First-principles data

crystal & space group & case & functional & remark & result \\
\hline
W3MoS2Se6 & P3m1 & +2.4% uniaxial strain along [11-20], other dimensions held & rev-vdW-DF2 & - & hole mass (harmonic mean over directions) 0.898 m_e \\
Mg3Y2As4 & P-43m & +1.5% biaxial strain in the (001) plane & PBE & - & hole mass (harmonic mean over directions) 0.485 m_e; energy relative to the unstrained cell 3.257 meV/atom; mean in-plane stress, positive in tension 1.188 GPa \\
LaAl$_{3}$O$_{6}$ & R3, rhombohedral & - & PBE & doubtful & hole mass (harmonic mean over directions) 1.896 m_e \\
rock-salt KBr & Fm-3m & - & PBE+D3 & - & hole mass (harmonic mean over directions) 1.429 m_e \\
HfPtSi & F$\bar{4}$3m, cubic & - & PW91 & - & hole mass (harmonic mean over directions) 0.415 m_e \\
Sn$_{2}$SiGe$_{7}$C$_{10}$ & C2, monoclinic & [100], [001] shear strain component = +0.75% & GFN1-xTB (tight binding) & - & hole mass (harmonic mean over directions) 0.577 m_e; energy relative to the unstrained cell 0.298 meV/atom; shear stress 1.022 GPa \\
zinc metasilicate (ZnSiO$_{3}$) & Cm, monoclinic & -1% strain applied along the [001] axis & PBEsol & doubtful & hole mass (harmonic mean over directions) 1.437 m_e \\
InGa5P3As3 & Cm & - & PBEsol+D3(BJ) & - & hole mass (harmonic mean over directions) 0.152 m_e \\
InBN$_{2}$ & P$\bar{4}$m2, tetragonal & - & SCAN & - & hole mass (harmonic mean over directions) 0.340 m_e \\
SnCO4 & Cc & - & LAK & doubtful & hole mass (harmonic mean over directions) 5.438 m_e \\
rock-salt calcium monosulfide & - & biaxially strained by +1.5% in the (001) plane, cell otherwise fixed & r2SCAN & - & hole mass (harmonic mean over directions) 0.537 m_e \\
Al$_{2}$SeS & Pmn2$_{1}$, orthorhombic & - & PBEsol+SOC & - & hole mass (harmonic mean over directions) 0.888 m_e \\
Mg6S5Te & P3m1 & - & PBE & - & hole mass (harmonic mean over directions) 0.467 m_e \\
RbKH$_{4}$N$_{2}$ & Pm, monoclinic & -1.5% strain applied along the [100] axis & PBEsol & - & hole mass (harmonic mean over directions) 1.423 m_e \\
Y4InN5 & R-3m & - & PBEsol & - & hole mass (harmonic mean over directions) 0.446 m_e; shear modulus (Hill average) 106.7 GPa; Young's modulus (Hill average) 265.2 GPa; elastic constant C11 331.2 GPa; elastic constant C12 99.59 GPa \\
ilmenite CdTiO3 & R-3 & - & r2SCAN & doubtful & hole mass (harmonic mean over directions) 1.701 m_e \\
SrZnHf$_{2}$O$_{6}$ & P4/mmm, tetragonal & - & LDA & doubtful & hole mass (harmonic mean over directions) 1.477 m_e \\
Al3Sb2As & P3m1 & - & PBEsol & - & hole mass (harmonic mean over directions) 0.182 m_e; shear modulus (Hill average) 31.22 GPa; Young's modulus (Hill average) 79.45 GPa; elastic constant C11 104.5 GPa; elastic constant C12 36.81 GPa \\
Al$_{3}$PAs$_{2}$ & Imm2, orthorhombic & +2% strain applied along the [010] axis & PBEsol+SOC & - & hole mass (harmonic mean over directions) 0.272 m_e \\
InGaAlAs$_{3}$ & Cm, monoclinic & - & PBEsol & - & hole mass (harmonic mean over directions) 0.092 m_e \\
defect chalcopyrite mercury selenogallate & - & - & GLLB-SC & - & hole mass (harmonic mean over directions) 0.300 m_e \\
MgZnO$_{2}$ & Cm, monoclinic & +3% (001) biaxial strain & PBE+D3(BJ) & - & hole mass (harmonic mean over directions) 0.816 m_e \\
Hf$_{2}$SnSiO$_{8}$ & Cmm2, orthorhombic & - & LDA & - & hole mass (harmonic mean over directions) 1.973 m_e \\
hafnium titanate (HfTiO$_{4}$) & Pc, monoclinic & -0.5% (001) biaxial strain & PBE & doubtful & hole mass (harmonic mean over directions) 2.829 m_e \\
Y6ScGaN8 & C2/m & +1% uniaxial strain along [001], other dimensions held & PBE & - & hole mass (harmonic mean over directions) 0.404 m_e; energy relative to the unstrained cell 1.144 meV/atom; uniaxial stress, positive in tension 2.812 GPa \\
CuBiSCl$_{2}$ & Cmcm, orthorhombic & +2% strain applied along the [100] axis & LDA & doubtful & hole mass (harmonic mean over directions) 1.032 m_e \\
Ba$_{2}$TiSnO$_{6}$ & P4/mmm, tetragonal & - & PBE & - & hole mass (harmonic mean over directions) 1.279 m_e \\
BSbO4 & P6422 & - & PBE & doubtful & hole mass (harmonic mean over directions) 2.650 m_e \\
SiO2 & P6222 & - & PBE+D3(BJ) & doubtful & hole mass (harmonic mean over directions) 2.977 m_e \\
CsLiO & Cmcm & - & PBEsol & - & hole mass (harmonic mean over directions) 3.129 m_e; shear modulus (Hill average) 4.68 GPa; Young's modulus (Hill average) 13.10 GPa; Poisson's ratio (Hill average) 0.400; longitudinal speed of sound in a polycrystal 2.870 km/s \\
monoclinic HfO2 & P21/c & - & r2SCAN & - & hole mass (harmonic mean over directions) 2.518 m_e \\
Cs$_{2}$SnGeBr$_{6}$ & P4/m, tetragonal & biaxially strained by +2.4% in the (100) plane, cell otherwise fixed & PBEsol & - & hole mass (harmonic mean over directions) 0.057 m_e; energy relative to the unstrained cell 6.437 meV/atom; mean in-plane stress, positive in tension 1.197 GPa \\